At the PBE0-D3(BJ) level, gaseous BiH2(SiMe3) shows a permanent dipole moment of 1.46 D, an E_HOMO of -6.55 eV, a calculated HOMO–LUMO gap of 6.01 eV, an E_ZPVE of 324.3 kJ/mol, a S°(298 K) of 424 J/(mol K) and a harmonic frequency of the strongest IR band of 1813 cm^-1.
According to r2SCAN molecular dynamics, one impact of a neutral 5 eV Ar atom on graphite(0001) surface (45° off-normal incidence, aimed along a line 1.90 Å from one top-layer C atom and 1.47 Å from another, substrate temperature 0 K, depths relative to the highest substrate atom, negative above it) (remark: the total energy wasn't well conserved; one trajectory, not a mean) has a lattice kinetic energy of the slab at time 1.3 fs of 0.00 eV, a lattice kinetic energy of the slab at time 15.6 fs of 0.01 eV, a lattice kinetic energy of the slab at time 28.6 fs of 0.06 eV, a lattice kinetic energy of the slab at time 44.2 fs of 0.38 eV, a lattice kinetic energy of the slab at time 49.4 fs of 0.53 eV and a lattice kinetic energy of the slab at time 62.4 fs of 0.91 eV.
At the LAK + Boltzmann transport with a constant relaxation time level, parkerite-type Ni3Bi2Se2 (r²SCAN geometry, cell setting with c < b < a) (remark: the same calculation in r2SCAN missed its lab check on Hall coefficients for a constant mean free path) shows a low-field ordinary Hall constant at 295 K, averaged over field directions (positive if hole-like) of 3.78 ×10⁻¹⁰ m³/C.
At the HSE06-D3(BJ)//r2SCAN+rVV10 level, H2 adsorbed on amorphous Si3N4 with 4.3 NH2 and 4.3 NH per nm², carrying the product of Mo(PhEt)2 → Mo(PhEt)* + PhEt (1.16 nm² cell) (remark: not checked against measurements; one patch of a glass that a learned potential made; the precursor's own reaction is doubtful; the slab has a lower form) shows a molecular adsorption energy (negative if bound) of -0.15 eV.
According to r2SCAN ΔSCF on r2SCAN+rVV10 geometries, a surface O atom (bonded to H, and to F of the adsorbate; accepting an H bond from O, donating an H bond to O; 1.0 Å above the adsorbate-free surface's top heavy atom) beside reacted F2 (split into F (on Si) and FHO (with OH from the slab, with no bond to the surface)) on OH-terminated α-cristobalite SiO2(101) bearing 4.9 single Si–OH groups per square nanometer (θ = 0.61 nm⁻²) (remark: its lab check passed, but had no case like this; other products may be lower; less sure, as electrons probably drifted into a level that the hole pulls down) has an O 1s binding energy (referenced to the vacuum level of the adsorbate-free surface, calibrated to one measured line) of 540.74 eV, an O 1s CLS relative to the substrate component of 2.77 eV and a final-state term of ΔE_B(O 1s) relative to the substrate peak of 0.68 eV.
At the optB88-vdW//r2SCAN+rVV10 level, the reaction Ru(cymene)(chd) → Ru(cymene)* + chd* (with further changes of bonds; Ru(cymene)(chd) = (1,3-cyclohexadiene)(p-cymene)ruthenium) on bare C54 TiSi2(001) surface (lateral cell area: 1.57 nm²) (remark: not checked against measurements; the slab has a lower form) shows a final-state energy with products adsorbed, relative to reactants at infinite separation of -3.85 eV.
According to r2SCAN-D4//ωB97X-D3(BJ), the gas-phase dissociative electron attachment e⁻ + SeH(OEt) → SeH + OEt⁻ (remark: not checked against measurements) has a thermodynamic threshold (T = 0 K) of 0.46 eV.
According to RPBE-D3//r2SCAN+rVV10, Ru(EtCp)2 adsorbed on bare Si0.5Ge0.5(100), with buckled dimers (p(2×2)) (coverage 0.82 per nm², intact) (remark: the same calculation in r2SCAN+rVV10 missed its lab check; partly dissociated, with a bond stretched by over 18%; one random arrangement of the alloy) has an E_ad (negative values indicate attraction to the surface) of -0.92 eV.
According to HISS, a substitutional C impurity at the O site (CO) in beta-Ga2O3 in C2/m (O site with Ga coordination number 3 and average bond distance 1.91 Å, supercell moment 0 μB for charge +2, 1 μB for charge +1, metastable atomic arrangement for charge +1) (remark: one charge is never the lowest (negative U); such values missed their lab check) has a vertical transition energy for radiative electron capture, initial charge state +2 of 0.53 eV and a vertical optical ionization energy, electron to the conduction band, initial charge state +1 of 3.42 eV.
According to B2GP-PLYP-D3(BJ)//ωB97X-D3(BJ), the gas-phase ion-pair formation e⁻ + GeHMe → GeMe⁺ + H⁻ + e⁻ (remark: not checked against measurements) has a thermodynamic threshold (T = 0 K) of 9.26 eV.
At the LAK on r2SCAN geometries level, an In atom (neighbours O at 1.99, 2.12 and 2.20 Å; H at 1.81 Å; nearest metal Ga at 3.17 Å; 1.81 Å from the defect) at an O vacancy holding one H (charge +1; as H on metal; the missing O was bonded to 3 In and 1 Zn; nearest metals In at 2.1 Å, In at 2.3 Å, In at 2.4 Å, Zn at 2.4 Å and Zn at 3.0 Å) in amorphous InGaZnO4 (remark: such values missed their lab check, which had only other elements; a learned potential made the glass) shows a ¹¹⁵In nuclear quadrupole coupling constant (C_Q) of -363 MHz and a quadrupolar asymmetry parameter η_Q of 0.42.
At the rev-vdW-DF2//r2SCAN+rVV10 level, N2H4 adsorbed on hydroxylated monoclinic ZrO2(-111) with 4.5 × 10¹⁴ bridging OH per cm² (intact molecule, surface coverage 0.75 nm^-2) (remark: not checked against measurements) shows an E_ad (negative values indicate attraction to the surface) of -1.26 eV.
According to scalar-relativistic r2SCAN, an isolated pair of neutral Kr and Pt atoms (lowest electronic state found) has a HOMO energy at 2.4 Å of -4.48 eV and a HOMO energy at 2.6 Å of -5.11 eV.
According to optB88-vdW//rev-vdW-DF2, Ru(0001) slab with a CN adsorbate layer (simulation cell of 1.02 nm² in the surface plane) (remark: at best metastable in rev-vdW-DF2) has a mean formation energy per adsorbate at 11.8 per nm², referenced to CH4(g), NH3(g) and H2(g) of 2.76 eV.
According to r2SCAN+rVV10, aluminum and tantalum co-doped HfO2, monoclinic P21/c polymorph, 3.12% and 3.12% of cation sites respectively (fully relaxed, single Hf30AlTaO64 SQS) has a direction-averaged clamped-strain static permittivity of 17.7, a minimum principal static dielectric constant (clamped, constant strain) of 14.5, an intermediate principal value of the clamped static dielectric tensor of 18.4 and a maximum principal static dielectric constant, strain-clamped of 20.0.
At the rev-vdW-DF2 level, SiC* on Si-terminated t-MoSi2(112) (remark: the surface itself rearranges) shows a total net Bader charge summed over the adsorbate atoms of -1.57 e, a work function shift on adsorption at 1 adsorbate per 1.24 nm² of 0.18 eV and a highest harmonic wavenumber of the adsorbate of 787 cm^-1.